formula; symmetry; functional; remark; result
ThCN; C2/m; r²SCAN; -; bulk modulus B0 106 GPa
Tm2MoO6; C2/c; r²SCAN; -; "ratio of bulk to shear moduli (K/G) 2.29; longitudinal elastic wave velocity (vl) 5.23 km/s; transverse sound velocity 2.75 km/s; mean sound velocity vm 3.08 km/s; θD 398 K; glass limit of κ_lat 1.1 W/m-K"
InBa₂O₃I; P4/nmm; r2SCAN+rVV10; -; "barium 5p occupation number per atom 5.9; DOS-weighted average of E − E_VBM over occupied Ba 5p states -10.86 eV; indium 5s occupation number per atom 0.6; DOS-weighted average of E − E_VBM over occupied In 5s states -4.91 eV; indium 5p occupation number per atom 0.8; DOS-weighted average of E − E_VBM over occupied In 5p states -2.74 eV"
InPd₄Mg₂Y; R3̄m; r²SCAN; -; "ε1 at 633 nm -7.8; dielectric loss factor ε″ at 633 nm wavelength 13"
Ba2EuNbO6; Fm-3m; r²SCAN; -; total magnetic moment per atom 0.60 μB per atom
TiZrMg; P4/nmm; r²SCAN; -; "zirconium 4d occupation number per atom 3.4; band center ε_4d − EF of occupied Zr states -1.31 eV; titanium 3d occupation number per atom 2.9; band center ε_3d − EF of occupied Ti states -1.17 eV"
Ni5AlSi; P4/mmm; r²SCAN; -; ΔHf -0.40 eV atom⁻¹
Pd₁₄Te; P1̄; r²SCAN; -; "average atomic basin volume of palladium from Bader analysis 15.2 Å³; average atomic basin volume of tellurium from Bader analysis 18.2 Å³"
YbB₂C; P4₂/mbc; r²SCAN; metallic, and in good metals electrons carry most of the heat; "ratio of bulk to shear moduli (K/G) 1.19; longitudinal elastic wave velocity (vl) 6.52 km/s; transverse sound velocity 4.11 km/s; mean sound velocity vm 4.52 km/s; θD 615 K; glass limit of κ_lat 1.7 W/m-K"
Au₁₁CaGe; C2/m; r²SCAN; -; "absorptive part of the interband relative permittivity at 3 eV 8.9; absorptive part of the interband relative permittivity at 5 eV 5.2"
Tl2CdCl2F2; I4/mmm; r2SCAN shifted to the HSE06 gap; -; "ordinary refractive index at 589 nm 2.01; RI at 589 nm (along c) 2.00"
Ba2MgB2S6; C2/m; r²SCAN; -; "C11 96.1 GPa; C12 25.4 GPa; C13 19.2 GPa; C22 140 GPa; C23 24.9 GPa; C33 55.9 GPa"
C₁₃H₁₀BrN₃; P2₁; r2SCAN+rVV10; -; "me* along a 4.5 m_0; effective electron mass in the b direction 32 m_0; effective mass of electrons along the ab-plane normal 37 m_0"
RhRb₄TeCl₁₂; P4/mmm; r2SCAN+rVV10; -; "spontaneous magnetization 0.019 T; spin polarization ratio at the Fermi level -61 %"
In5Se; C2/m; r²SCAN; -; "unscreened plasma energy of the conduction electrons 5.25 eV; unscreened plasma energy (minimum over polarisation directions) 4.46 eV; lowest plasmon energy 11.98 eV; −ε′/ε″ (633 nm) 0.58; total solar absorptance of an opaque surface 28 %; fraction of daylight transmitted by a 10-nm-thick film 18 %"
Au₂SrGeS₄; I222; r2SCAN+rVV10; -; "modulus of rigidity (G) 10.6 GPa; Young's modulus 29.0 GPa; lateral contraction ratio ν 0.36; mass density 6.00 g/cm³; bulk modulus B 33.4 GPa; universal elastic anisotropy (AU) 2.5"
Tl2Cu2Hf3Se8; C2/m; r2SCAN+rVV10; -; energy offset between the first and second valence bands 0.16 eV
Mo₂V; I4/mmm; r²SCAN; -; ΔHf -0.13 eV atom⁻¹
Ni₂Sr₃As₃; Cmcm; r²SCAN; -; density of states at the Fermi level 0.33 per eV per atom
Ti₄Nd₂Ba₆O₁₇; P6₃/mmc; r2SCAN shifted to the HSE06 gap; -; "ordinary refractive index at 589 nm 2.01; RI at 589 nm (along c) 2.06"
RhTaB₃; Cmcm; r²SCAN; -; "C11 508 GPa; C12 197 GPa; C13 212 GPa; C22 614 GPa; C23 183 GPa; C33 546 GPa"
EuCu5In; R-3m; r²SCAN; -; total magnetic moment per atom 0.00 μB per atom
AlBa₂AsSe₅; Pnma; r2SCAN+rVV10; -; "selenium 4p occupation number per atom 4.9; DOS-weighted average of E − E_VBM over occupied Se 4p states -1.56 eV"
YNbO₈Te₂; Cmce; r²SCAN; -; r2SCAN Eg w/o SOC 2.98 eV
Ga₄RuY; Pmma; r²SCAN; -; "Y-site Vzz 5.80 ×10²¹ V/m²; EFG asymmetry parameter η at the Y site 0.77; Ru-site Vzz 1.23 ×10²¹ V/m²; EFG asymmetry parameter η at the Ru site 0.05; Ru quadrupolar coupling magnitude 13.7 MHz; highest NQR transition frequency for Ru 4.11 MHz"
Sn₃Y₂; P1̄; r²SCAN; -; "average QTAIM charge of Y 1.54 e; average QTAIM charge of Sn -1.02 e"
BiSc₂S; R3m; r²SCAN; -; ΔHf -1.35 eV atom⁻¹
Zn₁₅Pd₂Ca₂; R3̄m; r²SCAN; -; "PDOS(EF) of calcium 3d orbitals per eV per atom of Ca 0.51; PDOS(EF) of palladium 4d orbitals per eV per atom of Pd 0.16; PDOS(EF) of zinc 3d orbitals per eV per atom of Zn 0.007"
InCdZr₂; Cmmm; r²SCAN; -; "indium 5p occupation number per atom 2.5; band center ε_5p − EF of occupied In states -2.53 eV"
CrGdTeO₆; P3̄1c; r2SCAN+U; -; "O quadrupolar coupling magnitude 5.99 MHz; highest NQR transition frequency for O 1.67 MHz"
UGeS; P4/nmm; r²SCAN; -; modulus of the U atomic spin moment with SO coupling 1.99 μB
HoPr₂Rb₃Te₆; C2/m; r2SCAN+rVV10; -; volume 38.4 Å3/atom